Calculated properties

Within r2SCAN, CsNa2TaSeS3 (Cm) is found to have an energy of mixing from CsNa2TaS4 and CsNa2TaSe4 in the I-42m structure of -1.056 meV/atom.